Calculated properties

HSE06 run on O1 Sb2 Se2 [C2/m, No. 12] finished: calculated band gap = 1.4 eV
rev-vdW-DF2 run on tetragonal thallium(I) fluoride [P4/nmm, No. 129] finished: E_form = -1.8 eV atom⁻¹; vs experiment: TlF (Pbcm): formation enthalpy -324.7 kJ/mol (298 K)
r2SCAN+U run on NiAl2O4 [Imma] finished: calculated band gap = 4.0 eV; vs experiment: NiAl2O4 (spinel, Fd-3m): optical gap 3.34 eV (ceramic, 298 K, UV-Vis absorption)
r2SCAN run on Cu1 Se4 Ta1 W1 [Pmn21, No. 31] finished: magnetic moment = 0.0 μ_B/atom